According to HSE, Cs2HgGeCl6 (Fm-3m) has a min. optical phonon freq. at Γ (imag. as negative) of 38.06 cm-1.
At the Hartree-Fock level, B5N2As3 (Imm2) shows a volume of 10.4 Å^3/atom.
At the PET-OMat-S (machine-learned potential) level, trigonal InAuNiSn (P3m1) (-0.75% biaxial strain in the (11-20) plane) shows a ΔE vs. the undeformed cell of 0.813 meV/atom and a mean in-plane normal stress in the tension-positive convention of -0.906 GPa.
At the HSE level, Sc4AsSe3 (Cmmm) shows a min. optical phonon freq. at Γ (imag. as negative) of 86.03 cm-1.
According to SevenNet-0 (machine-learned potential), tetragonal RbK2TeF (P4/mmm, No. 123) has a volume of 31.2 Å^3/atom.
At the HSE03 level, RuCoNiAl3 (P4mm) shows a bulk elastic modulus of 192 GPa.
According to DFT-LDA, LaAuSTe (R-3m) has an electronic density of states near the Fermi level (within about 0.2 eV) of 0.029 states/eV per atom.
At the GGA-PBEsol level, triclinic Sn<sub>7</sub>PbO<sub>12</sub> (P1) shows a bulk elastic modulus of 93 GPa.
As measured, unstrained ZnS (β, F-43m) has a band gap of 3.54 eV (300 K). At the vdW-DF3-opt1 level, zinc-blende ZnS (F-43m) (+2% uniaxial strain along [001], other dimensions held) shows a computed direct gap E<sub>g</sub>,dir of 1.892 eV.
At the EAM (force field) level, tetragonal TaAu<sub>2</sub>Cu (P4/mmm) (remark: doubtful: it relaxed to a cell whose proportions differ from the given one's by over 8%) shows a G<sub>H</sub> of 20.06 GPa, a polycrystalline Young's modulus (Hill) of 57.07 GPa, an elastic stiffness coefficient c<sub>11</sub> of 123.3 GPa, an elastic stiffness coefficient c<sub>12</sub> of 120.3 GPa, an elastic stiffness coefficient c<sub>13</sub> of 137.0 GPa and an elastic stiffness coefficient c<sub>33</sub> of 175.4 GPa.
According to HSE, monoclinic LuWO<sub>4</sub> (P2/c) has a computed electronic band gap of 0.00 eV.
Measurements on AgSbS2 (phase not stated) find a band gap of 1.73 eV. According to r2SCAN+D3(BJ)-ATM, orthorhombic AgSbS<sub>2</sub> (silver antimony sulfide) (Pnma) has a computed electronic band gap of 1.53 eV.